Simulation summary

When SrHOI (space group C2/m, #12) is calculated with r2SCAN, the density is 4.005 g/cm³, the mean distance to the nearest neighbour is 1.881 Å, the lattice constant a is 12.15 Å, the lattice constant b is 4.411 Å, the lattice constant c is 7.548 Å and the β of the conventional cell is 108.4 °.